Calculated properties

Rb4V2O7 (C2/m), gap: own, wavelength: 589, thickness: 300 by r2SCAN+U with independent particles and r2SCAN+U's gap → spread of the onset of absorption between polarisations 0.15 eV, absorption coefficient at 589 nm 0.00 per μm, limiting solar efficiency of a film 300 nm thick 0.019 %, electronic permittivity by independent particles 3.36, Abbe number 18.0